First-principles data

CaNiAgSi2 [No. 119], lattice parameters set to CaNiCuSi2 values / HSE12s (remark: without LO-TO splitting) / highest Γ-point phonon frequency: 464 cm^-1
stannite Ag2CdSnS4 / hybrid DFT (HSE06) / computed E_gap: 1.40 eV